Simulation summary

Compound; Space group; Theory; Formation energy [eV per atom]
Pb₂VO₈Se₂Cl; P2₁; PBE0; -1.35